DFT results

[DFT-r2SCAN] amorphous In-Ga oxide (In:Ga = 1:2), In atom (neighbours O at 2.06, 2.18, 2.20, 2.20 and 2.31 Å; nearest metal Ga at 2.99 Å; 3.96 Å from the defect) at an O vacancy (charge +2; the missing O was bonded to 3 In and 1 Ga; nearest metals In at 2.3 Å, In at 2.3 Å, Ga at 2.5 Å, In at 2.9 Å and Ga at 3.6 Å) (remark: not checked against measurements; a learned potential made the glass; includes a lasting rearrangement of the glass; without the cell's charged background, about 0.2 eV higher per unit of positive charge; with the core hole its sign may differ): initial-state chemical shift of the In 1s binding energy from its mean in the defect-free film = 0.50 eV, In 1s BE shift (initial state only, same atom, defective minus pristine) = 0.42 eV
[DFT-r2SCAN] amorphous indium gallium oxide with an atomic In:Ga ratio of 1:1, In atom (with a share of the trapped electrons; neighbours O at 2.09, 2.22, 2.30 and 2.34 Å; nearest metal In at 2.80 Å; 4.23 Å from the defect) at interstitial H (charge -1; as a hydroxyl; nearest metals In at 2.5 Å, In at 2.5 Å, In at 2.6 Å, In at 2.8 Å and Ga at 3.0 Å) (remark: not checked against measurements; a learned potential made the glass; metals trap two of the electrons, and in HSE06 such forms are almost never as stable as charge +1; includes a lasting rearrangement of the glass; without the cell's charged background, about 0.2 eV higher per unit of positive charge; with the core hole its sign may differ): initial-state chemical shift of the In 1s binding energy from its mean in the defect-free film = 0.52 eV, In 1s BE shift (initial state only, same atom, defective minus pristine) = 0.36 eV
[DFT-r2SCAN] amorphous In-Zn oxide (In:Zn = 1:2), In atom (bonded to 5 O; 3.94 Å from the defect) at an O vacancy holding one H (charge -1; as H on metal; the missing O was bonded to 3 Zn; nearest metals Zn at 1.7 Å, Zn at 1.7 Å, Zn at 2.8 Å, Zn at 3.1 Å and In at 3.1 Å) (remark: not checked against measurements; a learned potential made the glass; it may ionize in a larger cell; metals trap two of the electrons, and in HSE06 such forms are almost never as stable as charge +1; includes a lasting rearrangement of the glass; without the cell's charged background, about 0.2 eV higher per unit of positive charge; with the core hole its sign may differ): initial-state chemical shift of the In 1s binding energy from its mean in the defect-free film = -0.20 eV, In 1s BE shift (initial state only, same atom, defective minus pristine) = -0.70 eV
[DFT-r2SCAN] amorphous In-Ga oxide (In:Ga = 3:1), In atom (bonded to 5 O and 1 H; to 6 O without the defect; 1.94 Å from the defect) at interstitial H (charge -1; as H on metal; nearest metals In at 1.9 Å, In at 1.9 Å, In at 2.4 Å, In at 3.1 Å and In at 3.2 Å) (remark: not checked against measurements; a learned potential made the glass; usually not the lowest form at this charge; without the cell's charged background, about 0.2 eV higher per unit of positive charge; with the core hole its sign may differ): initial-state chemical shift of the In 1s binding energy from its mean in the defect-free film = -0.46 eV, In 1s BE shift (initial state only, same atom, defective minus pristine) = -0.17 eV